Interstitial He in CoSi2 (Fm-3m) (under 1 bar of He, if no compound forms) was studied in r2SCAN+rVV10 on rescaled r2SCAN geometries (remark: not checked against measurements), where its log10 of the helium solubility (atoms per host atom) at 100 °C equals -35.0, its log10 of the helium solubility (atoms per host atom) at 400 °C equals -22.6 and its log10 of the helium solubility (atoms per host atom) at 800 °C equals -16.8.